compound  symmetry  theory  result
BiCa2K2As  P4mm, #99  r2SCAN  highest zone-centre vibration of the computed cell 240.8 cm⁻¹; energy of mixing from KCaAs and KCaBi in the P4/nmm structure 14.50 meV/atom
Cu2HgGeS3Te  Cm  r2SCAN  highest zone-centre vibration of the computed cell 350.8 cm⁻¹